Calculated properties

formula; space group; theory; bulk modulus [GPa]
Na6CrO4(O2)2; P31m; r2SCAN meta-GGA; 49
calcium magnesium bismuth iodide Ca15MgBi8I8; Pc; r2SCAN+rVV10; 29
GaGeS2; P-3m1; r2SCAN+D4; 34
Ca9Sb2(BO3)3As; P6_3/mcm; r2SCAN meta-GGA; 68
scandium titanium tungsten nitride Sc4Ti3WN8; R-3m; DFT (PBEsol); 268
Ru13Ir14; Fm-3m; r2SCAN meta-GGA; 357
Ru-Sn compound Ru3Sn; Cmcm; DFT-LDA; 248
Y26Ni5Co9Si13I25; R3; r2SCAN meta-GGA; 22
CoPdSn2Te2; P21/c; DFT-LDA; 104
tungsten silicide W2Si; P4_2/mnm; r2SCAN meta-GGA; 283
actinium beryllium oxide Ac4Be3O9; R3; r2SCAN meta-GGA; 119
Ti-Ga-Sn compound Ti15Ga5Sn4; Cmcm; r2SCAN meta-GGA; 113
Co3Ni2Al3; P4/mmm; r2SCAN meta-GGA; 178
Ag15Cd4O20; R3; r2SCAN meta-GGA; 136
AgBeAuO4; Cmme; r2SCAN+rVV10; 132
SrCdB8O14; Pm; r2SCAN meta-GGA; 142
Fe2NiSi3; Cmmm; r2SCAN meta-GGA; 224
lithium nickel zinc antimonide Li2NiZnSb2; Pna2_1; r2SCAN meta-GGA; 58
Mg32TeSe25S6; R3m; r2SCAN meta-GGA; 68
hafnium cobalt phosphide HfCoP; Pnma; r2SCAN meta-GGA; 220
Ti-Re-Al compound Ti3ReAl2; P-3m1; r2SCAN meta-GGA; 160
scandium titanium oxide ScTi8O6; P2/m; r2SCAN meta-GGA; 178
K4Hg2PoSe; I4_1/amd; r2SCAN+rVV10; 20
WAlCN; P6_3mc; r2SCAN meta-GGA; 324